## hydroxylated (101) face of α-cristobalite SiO2 with 4.9 OH nm⁻² present as single silanols, band of the bend of OH bonded to Si (mixed with the rock of CH3 bonded to N; the highest in wavenumber of 3 such; one mode per cell) at the reacting site after the step O-H* + HfCp(NMe2)3 → O-Hf(C5H5)(NMe2)2* + HNMe2, 1.6 nm² supercell
r2SCAN+rVV10 results
remark: not checked against measurements; the product may have lower forms
surface-normal component of the infrared intensity per cell: 53 km/mol